Calculated properties

CaGe on ZnO(000-1) by r2SCAN → interface energy -0.88 J/m²
film of KSmS2(10-14) on LiRhO2(10-14) by r2SCAN+rVV10 with HSE06 band edges (remark: 4f levels left out) → valence offset (film less substrate) -0.17 eV, conduction offset (film less substrate) -0.46 eV
P-1 Mg2V2O7(001) on Fm-3m MnS(100) by r2SCAN+rVV10 → work of separation 0.48 J/m², shortest distance across 2.08 Å, interface dipole -0.13 eV
film of Te(10-10) on PbSe(110) by r2SCAN+rVV10 with HSE06 band edges → valence offset (film less substrate) -0.34 eV
Ir(001) on Na2O(110) (antifluorite structure) by r2SCAN+rVV10 with HSE06 band edges → electron barrier 1.07 eV
film of GaPO4(10-10) on BaNiO3(10-10) by r2SCAN+rVV10 with HSE06 band edges → valence offset (film less substrate) -1.76 eV, conduction offset (film less substrate) 1.75 eV
film of CdTe(100) on HgCdTe2(001) [zincblende (100)] by r2SCAN+rVV10 with dielectric-dependent hybrid r2SCAN band edges (remark: not checked against measurements) → valence offset (film less substrate) -0.34 eV, conduction offset (film less substrate) 0.77 eV
ML MoTe2 supported on ZrSiTe by r2SCAN+rVV10 with HSE06 band edges (remark: this method failed a lab check: a barrier's change between two contacts, against spectra) → electron barrier 1.169 eV, hole barrier 0.207 eV
YPt2/BP(001) metal-semiconductor junction by r2SCAN with HSE06 band edges (remark: this method failed its lab check) → electron barrier 1.02 eV, hole barrier 0.93 eV
P63/mmc Zr(10-10) on P42/mnm ZnSb2O6(101) by r2SCAN+rVV10 → shortest distance across 1.97 Å, interface dipole -1.95 eV
ML antimonene supported on VTe2 by r2SCAN+rVV10 with HSE06 band edges (remark: this method failed a lab check: a barrier's change between two contacts, against spectra) → electron barrier 1.238 eV, hole barrier 0.231 eV
Rh3Se8/3C-SiC(001) metal-semiconductor junction by r2SCAN with HSE06 band edges (remark: this method failed its lab check) → electron barrier -0.10 eV, hole barrier 2.32 eV
Ta5N6(0001)/AlTi4N3(0001) by r2SCAN+rVV10 → work of separation 2.99 J/m², shortest distance across 3.00 Å, contact potential -0.92 eV
Rh(111) on SiC(110) (zinc blende structure) by r2SCAN+rVV10 (remark: this method failed its lab check) → work of separation 3.91 J/m², work of adhesion (at most twice the metal's surface energy) 3.91 J/m², contact angle 62 degrees
BaHCl(101)/Ga2AsP(100) [zincblende (110)] by r2SCAN+rVV10 → work of separation 0.69 J/m², shortest distance across 1.69 Å, interface dipole -1.51 eV
Al0.1875Ga0.8125Sb/In0.5Al0.5As0.3125Sb0.6875 heterojunction, strained to InP0.625Sb0.375 (001) by HSE06 + spin-orbit coupling → electron barrier from the first layer into the second -0.030 eV, hole barrier from the first layer into the second 0.206 eV, computed first layer's gap 0.773 eV, computed second layer's gap 0.950 eV